DFT results

| Crystal | Symmetry | Functional | Remark | E_form [eV atom⁻¹] |
|---|---|---|---|---|
| Mo3Al8 | C2/m | r²SCAN+SOC | - | -0.38 |
| Y2Rh2Zn | Immm, no. 71 | optB88-vdW | doubtful: it includes the strain energy of another functional's geometry | -0.86 |
| Y3AsP2O12 | C222 | DFT (r2SCAN) | - | -2.86 |
| La2Cu6P3 | P-62m | BEEF-vdW | doubtful: it includes the strain energy of another functional's geometry | -0.58 |
| Ba3PbTi2Nb2O12 | I4mm | DFT (PBEsol) | - | -2.94 |
| Zr2Pt2SiGe | Pmn21, no. 31 | DFT (LDA) | doubtful: it includes the strain energy of another functional's geometry | -1.14 |
| ZrNi2Sn | Fm-3m, no. 225 | DFT (PBEsol) | - | -0.57 |
| Tl6SePo2 | C2/m, no. 12 | hybrid DFT (HSE06) | doubtful: it includes the strain energy of another functional's geometry | -0.26 |